DFT results

| Compound | System | Theory | Remark | Result |
|---|---|---|---|---|
| OH-terminated amorphous Al2O3 (7.2 OH nm⁻²) | reaction O-[C3H9Si]* + HfCl4 → O-HfCl3* + [C3H9Si]Cl at a full inhibitor layer of (dimethylamino)trimethylsilane (bound by SiMe3(NMe2) + H* → SiC3H9* + C2H7N; 2.7 per nm²), A = 1.11 nm², P = 10 Pa | transition-state theory on r2SCAN+rVV10 | not checked against measurements; one patch of a glass that a learned potential made; the slab has a lower form; with estimated vibrations | log₁₀ of the Arrhenius prefactor for the surface reaction starting from the adsorbed state, in s⁻¹, at 250 °C 13.1; log k (base 10, k in s⁻¹) for the surface reaction from the adsorbed state at 250 °C 0.8 |
| OH-terminated amorphous HfO2 (6.7 OH nm⁻²) | reaction C3H9Si* + H2O → C3H10OSi + H* at a full inhibitor layer of (dimethylamino)trimethylsilane (bound by SiMe3(NMe2) + H* → SiC3H9* + C2H7N; 2.5 per nm²), A = 1.19 nm², P = 10 Pa | transition-state theory on r2SCAN+rVV10 | this method missed its lab check on layers' densities and losses; a higher saddle may lie on the way; one patch of a glass that a learned potential made; with estimated vibrations | log₁₀ of the Arrhenius prefactor for the surface reaction starting from the adsorbed state, in s⁻¹, at 250 °C 12.4; log k (base 10, k in s⁻¹) for the surface reaction from the adsorbed state at 250 °C -4.1 |
| Cu2O(100) with 5.6 bridging OH/nm² (model of native copper oxide) | reaction Hf(NEtMe)4 → Hf(NEtMe)3* + NEtMe* (with further changes of bonds; Hf(NEtMe)4 = tetrakis(ethylmethylamido)hafnium), A = 1.43 nm², P = 10 Pa | transition-state theory on r2SCAN+rVV10 | this method missed its lab check on sticking probabilities; a higher saddle may lie on the way; an unconfirmed saddle; from a constrained structure, not a true saddle; with estimated vibrations | log₁₀ of the Arrhenius prefactor for the surface reaction starting from the adsorbed state, in s⁻¹, at 250 °C 12.3; log k (base 10, k in s⁻¹) for the surface reaction from the adsorbed state at 250 °C 7.9 |
| non-crystalline Si3N4 with 4.3 surface NH2 and 4.3 surface NH per square nanometer | reaction N-H* + Ru(tmm)(CO)3 → N-Ru(CO)3(tmm·H)* (Ru(tmm)(CO)3 = tricarbonyl(trimethylenemethane)ruthenium) at a full inhibitor layer of trichloro(propyl)silane (bound by Si(nPr)Cl3 + H* → SiC3H7Cl2* + HCl; 2.6 per nm²), A = 1.16 nm², P = 10 Pa | transition-state theory on r2SCAN+rVV10 | not checked against measurements; a higher saddle may lie on the way; from a constrained structure, not a true saddle; its edge-sharing tetrahedra may be unusually reactive; one patch of a glass that a learned potential made; the slab has a lower form; with estimated vibrations | log₁₀ of the Arrhenius prefactor for the surface reaction starting from the adsorbed state, in s⁻¹, at 250 °C 13.2; log k (base 10, k in s⁻¹) for the surface reaction from the adsorbed state at 250 °C -14.1 |
| amorphous-like RuO2 layer on Ru(0001) with 3.8 surface OH per nm² (modelling Ru's native oxide) | reaction pyridine → C5H4N* + H* (by C-H scission), A = 1.57 nm², P = 10 Pa | transition-state theory on r2SCAN+rVV10 | this method missed its lab check on sticking probabilities; includes a rearrangement of the surface; one patch of a glass that a learned potential made; with estimated vibrations | log₁₀ of the Arrhenius prefactor for the surface reaction starting from the adsorbed state, in s⁻¹, at 250 °C 12.4; log k (base 10, k in s⁻¹) for the surface reaction from the adsorbed state at 250 °C -2.1 |
| clean Mo(110) surface | reaction Hthd → C11H19O2* + H* (by C-H scission; Hthd = 2,2,6,6-tetramethyl-3,5-heptanedione (enol)), A = 1.54 nm², P = 10 Pa | transition-state theory on r2SCAN+rVV10 | this method missed its lab check on sticking probabilities; with estimated vibrations | log₁₀ of the Arrhenius prefactor for the surface reaction starting from the adsorbed state, in s⁻¹, at 250 °C 13.0; log k (base 10, k in s⁻¹) for the surface reaction from the adsorbed state at 250 °C 7.3 |
| OH-terminated amorphous SiO2 (4.1 OH nm⁻²) | reaction [C2H5O]* + MoCl5 → Cl* + [C2H5O]MoCl4 at a full inhibitor layer of ethanol (bound by EtOH + OH* → C2H5O* + H2O; 3.4 per nm²), less one molecule per cell,, A = 1.45 nm², P = 10 Pa | transition-state theory on r2SCAN+rVV10 | not checked against measurements; one patch of a glass that a learned potential made; the slab has a lower form; with estimated vibrations | log₁₀ of the Arrhenius prefactor for the surface reaction starting from the adsorbed state, in s⁻¹, at 400 °C 13.2; log k (base 10, k in s⁻¹) for the surface reaction from the adsorbed state at 400 °C 2.5 |
| clean Ru(0001) surface | reaction [C5H14NSi]* + HfCp(OMe)3 → OMe* + [C5H14NSi]Hf(C5H5)(OMe)2* (HfCp(OMe)3 = (cyclopentadienyl)trimethoxohafnium) at a full inhibitor layer of (dimethylamino)trimethylsilane (bound by SiMe3(NMe2) → SiC5H14N* + ½ H2; 1.9 per nm²), A = 1.57 nm², P = 10 Pa | transition-state theory on r2SCAN+rVV10 | not checked against measurements; an unconfirmed saddle; with estimated vibrations | log₁₀ of the Arrhenius prefactor for the surface reaction starting from the adsorbed state, in s⁻¹, at 250 °C 8.4; log k (base 10, k in s⁻¹) for the surface reaction from the adsorbed state at 250 °C -7.7 |